DFT results

According to r2SCAN+rVV10, SiHMe3 adsorbed on bare Si0.5Ge0.5(100), with buckled dimers (p(2×2)) (molecular adsorption, coverage 0.82 nm⁻²) (remark: one random arrangement of the alloy) has a deformation energy of the surface of 0.11 eV, a deformation energy of the adsorbate of 0.17 eV, an interaction energy of the deformed adsorbate and surface of -1.16 eV and a nonlocal dispersion term of the adsorption energy of -0.30 eV.
At the scalar-relativistic MP2 level, an isolated system of one neutral sulfur atom and one neutral zirconium atom (CM-frame energies, classical scattering off the repulsive wall of the lowest electronic state found) (remark: not checked against measurements; less sure, as one determinant describes the pair poorly) shows a momentum-transfer cross section (at 100 eV) of 3.96 Å², a momentum-transfer cross section (at 300 eV) of 2.39 Å², a momentum-transfer cross section (at 1000 eV) of 1.16 Å² and a momentum-transfer cross section (at 3000 eV) of 0.556 Å².
At the scalar-relativistic r2SCAN level, an isolated system of one neutral phosphorus atom and one neutral osmium atom (energies in the center-of-mass system, collision at zero impact parameter, lowest state found) (remark: not checked against measurements) shows a distance of closest approach (at 1000 eV) of 0.577 Å and a distance of closest approach (at 3000 eV) of 0.4062 Å.
According to ωB97M-V//ωB97X-D3(BJ), the reaction ReOCl3(g) + e⁻ → ReOCl2⁺(g) + Cl(g) + 2e⁻ (remark: not checked against measurements; a ground state's spin is unsure) has a thermochemical threshold energy at 0 K of 12.20 eV.
According to r2SCAN ΔSCF on r2SCAN+rVV10 geometries, an O atom (bonded to C, and to 2 Mo of the surface; one of 2 alike) of intact adsorbed CoCp(CO)2 on clean Mo(110) surface (areal coverage of 0.89 per square nanometer) (remark: not checked against measurements) has a core-level O 1s binding-energy shift (relative to O bonded to C in gaseous CoCp(CO)2, after adding the adsorbate-free surface's work function) of -3.15 eV, an initial-state part of the O 1s shift (relative to O bonded to C in gaseous CoCp(CO)2, after adding the adsorbate-free surface's work function) of 0.10 eV and a final-state (screening) part of the O 1s shift (relative to O bonded to C in gaseous CoCp(CO)2, after adding the adsorbate-free surface's work function) of -3.25 eV.
According to ωB97X-D3(BJ), gaseous LaCl⁺ (doublet, cation of: lanthanum monochloride) has a La-Cl distance of 2.486 Å.
At the r2SCAN+rVV10 with PBEsol's Born charges and ε∞ level, rutile TiO2 with 2 Al for Ti and 2 Sb for Ti in 8 formula units (lowest arrangement found, stress-free, space group Cmmm, the ideal rutile cell's axes a ≤ b, single domain at 0 K and fixed strain) (remark: this method missed its lab check; undoped rutile TiO2 comes out much too soft) shows a lowest principal static permittivity of 17.5, a middle principal static permittivity of 28.1 and a highest principal static permittivity of 69.1.
At the rev-vdW-DF2 level, *W(CH3)2 → *W(CH2)(CH3) + *H on t-WSi2(112) (tetragonal phase, Si-terminated) (remark: this method missed its lab check; the barrier may be too low, as DFT didn't follow the whole path) shows an activation barrier from the adsorbed reactant of 0.65 eV.